AlRuZr in P31m, no. 157, neutral vacant Zr site (Va(Zr)), 27-atom supercell
functional: SCAN
DOS near EF (about ±0.4 eV): 0.617 states/eV per atom